- SbBSeS3 [P1]: r2SCAN+rVV10 density 3.68 g/cm³, energy above competing phases 19 meV/atom, cohesive energy 3.84 eV/atom
- Pt7Pd6CoFe4 [Amm2]: DFT-r2SCAN density 14.65 g/cm³, energy above competing phases 5 meV/atom, states at Fermi level 0.56 per eV per atom
- Y2SrBaS5 [Pbam]: DFT-r2SCAN density 3.86 g/cm³, energy above competing phases 53 meV/atom, cohesive energy 5.41 eV/atom
- wurtzite-stannite SnMgCu2S4: r2SCAN+rVV10 density 4.06 g/cm³, energy above competing phases 33 meV/atom, cohesive energy 3.96 eV/atom
- MoTiNiO6 [Pna2_1]: r2SCAN+U density 5.14 g/cm³, energy above competing phases 32 meV/atom
- CrMg3Se4 [Pm-3m]: DFT-r2SCAN density 4.56 g/cm³, energy above competing phases 21 meV/atom, cohesive energy 3.61 eV/atom, states at Fermi level 0.10 per eV per atom
- FeTi20Hf6C27 [Fm-3m]: DFT-r2SCAN density 6.98 g/cm³, energy above competing phases 69 meV/atom, cohesive energy 7.23 eV/atom, states at Fermi level 0.13 per eV per atom
- ThY3H6 [R-3m]: r2SCANh density 6.01 g/cm³, energy above competing phases 24 meV/atom
- ZrTaCo2 [P21/m]: DFT-PBEsol density 11.00 g/cm³, energy above competing phases 26 meV/atom, states at Fermi level 1.03 per eV per atom
- antiperovskite Co3SnC [Pm-3m]: DFT-PBEsol density 9.38 g/cm³, energy above competing phases 6 meV/atom, states at Fermi level 0.79 per eV per atom
- Al4CoBi7O18 [P1]: r2SCAN+rVV10 density 8.24 g/cm³, energy above competing phases 86 meV/atom, cohesive energy 4.92 eV/atom
- SnCrCuSe4 [Imma]: DFT-r2SCAN density 5.91 g/cm³, energy above competing phases -18 meV/atom, cohesive energy 3.53 eV/atom; vs lab value: SnCrCuSe4 (cubic, Fd-3m): density = 5.962 g/cm³ (X-ray density from lattice parameter)
- AgAsSe3 [P2_1/c]: r2SCAN+rVV10 density 5.80 g/cm³, energy above competing phases 20 meV/atom, cohesive energy 2.96 eV/atom
- SnAl2O5 [P2/m]: r2SCAN+rVV10 density 4.83 g/cm³, energy above competing phases 58 meV/atom, cohesive energy 5.93 eV/atom
- Nb2HfC3 [C2/m], non-spin-polarized: DFT-r2SCAN density 9.54 g/cm³, cohesive energy 7.81 eV/atom, states at Fermi level 0.285 per eV per atom
- NbHf2O6 [P2_1/c]: DFT-r2SCAN density 8.90 g/cm³, energy above competing phases 24 meV/atom, cohesive energy 7.46 eV/atom